Calculated properties

1. Pb₃ZrTi₂O₉ (Pm), N_O (site 8 of 9), with 5.56% nitrogen: PBEsol total spin magnetic moment of the cell 0.915 μ_B, highest spin moment of any atom 0.357 μ_B
2. Fe₂CoGe (F4̄3m), Rh_Fe (next to 4 Fe and 4 Ge), sublattice concentration 1/16: WC density of states N(E) averaged over approximately EF ± 0.4 eV 0.648 states/eV per atom, spin polarization ratio near the Fermi energy -11.64 %, total spin magnetic moment of the cell 40.79 μ_B, highest spin moment of any atom 2.631 μ_B